First-principles data

compound  space group  system  method  result
Ba2SbTe2F3  Pmn21  no spin  rev-vdW-DF2  density 5.48 g/cm³
cubic PtCuSi  F-43m, cubic  -  r²SCAN  density 10.17 g/cm³; states at Fermi level 0.417 per eV per atom
Y6RuI10  P-1  -  r2SCAN+rVV10  density 5.07 g/cm³; cohesive energy 4.19 eV/atom
CsRb3AuSb  Cmcm  -  r²SCAN  density 4.60 g/cm³; energy above competing phases 41 meV/atom; cohesive energy 1.90 eV/atom